Computed values

When tetragonal P42/nmc Hf₀.₅Zr₀.₅O₂ with Sn substituting 12.5% of the cations (stress-free, one quasi-random Hf14Zr14Sn4O64 cell) is calculated with r2SCAN+rVV10, the mean Born effective charge of Sn is 4.39 e, the mean Born effective charge of Hf is 5.27 e, the mean Born effective charge of Zr is 5.35 e and the mean Born effective charge of O is -2.60 e. When HfO₂:Sn (12.5 cat%) in the monoclinic P21/c phase (stress-free, one quasi-random Hf28Sn4O64 cell) is calculated with r2SCAN+rVV10, the mean Born effective charge of Sn is 4.53 e, the mean Born effective charge of Hf is 5.12 e and the mean Born effective charge of O is -2.52 e.